compound, symmetry, method, remark, enthalpy of mixing ΔH_mix from the P-3m1 end members Sb2Te3 and Bi2Te3 [meV/atom]
Bi3SbTe6, Cm, HSE06+D3(BJ), doubtful: it includes the strain energy of another functional's geometry, 1.345